Simulation summary

Task: estimate the r2SCAN+rVV10 result for the band of the bend of OH bonded to Si (mixed with the motion of the slab's own bonds; Si-O stretch of OH bonded to Si; the 2nd highest in wavenumber of 3 such; one mode per cell) at the reacting site before the step O-H* + Si(nPr)(OMe)3 → O-Si(OMe)3* + C3H8 on amorphous SiO2 with 4.1 OH per nm² (1.5 nm² cell) (remark: one small patch, and a learned potential made the glass; less sure, as it couples to atoms that were held).
Answer: share of the named motion in the band 59 %